{"formula": "amorphous InGaZnO4 quenched at 270 K/ps", "case": "Zn atom (bonded to 5 O; 3.46 Å from the defect) at an O vacancy holding one H (charge +1; as H on metal; the missing O was bonded to 2 In and 2 Zn; nearest metals Zn at 2.0 Å, Zn at 2.0 Å, In at 2.1 Å, Zn at 3.2 Å and Ga at 3.3 Å)", "xc": "r²SCAN", "remark": "not checked against measurements; a learned potential made the glass; includes a lasting rearrangement of the glass; without the cell's charged background, about 0.2 eV higher per unit of positive charge; with the core hole its sign may differ", "initial-state Zn 1s binding energy relative to the average for zinc in the defect-free film [eV]": -0.20, "change in the atom's initial-state Zn 1s binding energy on introducing the defect [eV]": -0.23}